First-principles data

[VASP (HSE06)] ⅔ H + ⅓ F on Si(111) at −3% strain: ionisation energy = 5.38 eV, electron affinity χ = 4.59 eV
[our DFT code (r2SCAN)] BAs with 35% BP, doped with 10^19.25 cm⁻³ Be, grown at 900 °C with anion share 0.35: acceptor depth = 0.0556 eV, log₁₀(solubility/cm⁻³) = 19.30, supersaturation (μ − μ_sat) = -0.0231 eV
[r²SCAN] Al5 C5 Y2 (space group P-6m2): volumetric mass density = 3.85 g/cm^3, energy relative to competing phases = 104 meV atom⁻¹, cohesive energy = 5.70 eV/atom, Fermi-level density of states = 0.14 per eV per atom
[r²SCAN] ScMg3 (space group I-43m): volumetric mass density = 2.11 g/cm^3, energy relative to competing phases = 47 meV atom⁻¹, cohesive energy = 2.28 eV/atom, Fermi-level density of states = 0.64 per eV per atom
[r²SCAN] Ni1 Sb1 Th1 (space group F-43m), (100) surface, spin-restricted: workfunction = 3.61 eV
[r2SCAN+rVV10] hexagonal sodium antimonide: E_f = -0.56 eV/atom [experiment: formation enthalpy = -219.5 kJ/mol (298 K)]
[GGA-PBE] LaRu3Si2 (space group P6/mmm): net spin moment = 0.00 μ_B/atom
[r²SCAN] Al8 Pt3 Ti2 (space group P4/mmm): volumetric mass density = 6.80 g/cm^3, energy relative to competing phases = 45 meV atom⁻¹, cohesive energy = 5.03 eV/atom, Fermi-level density of states = 0.38 per eV per atom